Computed values

Within DFT-r2SCAN, VIr on Si(001) is found to have a γ_int of 0.55 J m⁻².

Within r2SCAN+rVV10, Cd(0001) on Ga-ended Ti2GaC(0001) (211 MAX structure) is found to have a work of interfacial separation per unit area of 1.54 J m⁻², a work of adhesion Wad (at most 2γ_metal) of 0.92 J m⁻², a wetting angle of 0 deg and an equilibrium interfacial distance d0 of 2.44 angstrom.

ML molybdenum ditelluride in contact with titanium disulfide was studied in r2SCAN+rVV10, where its rigid work of separation equals 0.315 J m⁻², its monolayer–substrate separation equals 3.491 angstrom, its work function Φ of the contact equals 5.943 eV and its change in E_vac after adding the 2D layer equals -0.857 eV.

Within r2SCAN with HSE06 band edges, largely disordered Al3Cu on top of zirconia, with 2 O/nm² at the interface (remark: a learned potential made the glass; doubtful) is found to have a p-type SBH of 4.321 eV.

the GaSb0.1875P0.8125/germanium interface, coherently strained to (110)-oriented Ge was studied in HSE06+SOC, where its valence band offset of GaSb0.1875P0.8125 with respect to Ge equals -0.558 eV, its calculated energy gap of GaSb0.1875P0.8125 equals 1.542 eV and its calculated energy gap of Ge equals 0.716 eV.

Within r2SCAN+rVV10 with HSE06 band edges, the antimony(0001)/aluminum nitride (10−10) (wurtzite structure) interface is found to have an n-type SBH of 3.20 eV.

Within r2SCAN with hybrid band edges, Al2Ca2O5/gallium nitride (remark: a learned potential made the glass) is found to have a valence band offset (barrier for holes) of 1.343 eV.

Ga substituting for Ge at the TiGe2(010)/Ge(001) interface (1.24 × 10¹⁴ atoms per square centimeter) was studied in DFT-HSE06 (remark: an idealized interface; the same calculation in r2SCAN failed its lab check), where its ΦBn equals 0.69 eV and its ΦBp equals 0.06 eV.

F-43m AlP(110) on P-4m2 Si3Ge(112) [diamond structure (110)], fit 2 was studied in r2SCAN+rVV10 (remark: this method missed its lab check), where its valence band offset of AlP with respect to Si3Ge equals -1.23 eV and its conduction band offset of AlP with respect to Si3Ge equals 0.19 eV.

Ir(001) on PtCoO2(11−20) (delafossite structure) was studied in r2SCAN+rVV10, where its work of interfacial separation per unit area equals 3.03 J m⁻², its work of adhesion Wad (at most 2γ_metal) equals 3.03 J m⁻², its wetting angle equals 98 deg and its equilibrium interfacial distance d0 equals 2.03 angstrom.

Within r2SCAN+rVV10 with HSE06 band edges, a Pnma lanthanum yttrium oxide (110)/I-42d magnesium silicon arsenide (100) stack is found to have a valence band offset of LaYO3 with respect to MgSiAs2 of -2.60 eV and a conduction band offset of LaYO3 with respect to MgSiAs2 of 2.00 eV.

Cd2SeTe(001) with a tungsten disilicide overlayer was studied in DFT-r2SCAN, where its γ_int equals 2.09 J m⁻².

α-Ga2O3(0001) with a zirconium monohydride overlayer was studied in r2SCAN with HSE06 band edges (remark: this method failed its lab check), where its n-type SBH equals 0.10 eV and its p-type SBH equals 4.52 eV.

Fd-3m germanium(110) on F-43m gallium nitride (110) was studied in r2SCAN+rVV10, where its interface separation energy equals 1.85 J m⁻², its shortest film–substrate distance equals 1.94 angstrom and its interfacial dipole equals 0.46 eV.

Within r2SCAN+rVV10, P4/nmm praseodymium oxybromide (001) on P2_12_12_1 barium metasilicate (001) is found to have an interface separation energy of 0.23 J m⁻², a shortest film–substrate distance of 3.19 angstrom and an interfacial dipole of 0.16 eV.

Within r2SCAN+rVV10, Fd-3m zinc thioaluminate (110) on P2/c magnesium tungstate (110) is found to have an interface separation energy of 1.06 J m⁻², a shortest film–substrate distance of 1.89 angstrom and an interfacial dipole of 0.68 eV.

Within r2SCAN+rVV10, the titanium nitride (001)/zirconia(001) (baddeleyite structure) interface is found to have an equilibrium interfacial distance d0 of 2.04 angstrom.

a bilayer of MnSiTe3 was studied in r2SCAN+rVV10 (remark: this method failed a lab check: work of separation), where its separation work equals 0.305 J m⁻².

Within r2SCAN+rVV10, the tungsten(110)/dititanium nitride (110) (anti-rutile structure) interface is found to have a work of interfacial separation per unit area of 3.69 J m⁻², a work of adhesion Wad (at most 2γ_metal) of 3.69 J m⁻², a wetting angle of 93 deg and an equilibrium interfacial distance d0 of 2.00 angstrom.

Within dielectric-dependent PBE0, Nb0.7Ti0.3O2.35/InGaAs2 (remark: a learned potential made the glass; this method failed its lab check) is found to have a calculated dielectric film band gap (Eg) of 5.312 eV.

F-43m gallium phosphide (110) on P2_1/m hafnium triselenide (001) was studied in r2SCAN+rVV10, where its interface separation energy equals 0.34 J m⁻², its shortest film–substrate distance equals 3.20 angstrom and its interfacial dipole equals 0.61 eV.

Within r2SCAN+rVV10, I4/mcm Ta5Si3(110) on F-43m YNiSb(110) (remark: this method failed a lab check: work of separation) is found to have an interface separation energy of 2.99 J m⁻².

the nickel monoaluminide (110)/sodium oxide (111) (antifluorite structure) interface was studied in r2SCAN+rVV10 with HSE06 band edges, where its n-type SBH equals 2.56 eV.

Within r2SCAN with HSE06 band edges, 3C-SiC(001) with a Cu3Se2 overlayer (remark: this method failed its lab check) is found to have an n-type SBH of -0.23 eV and a p-type SBH of 2.46 eV.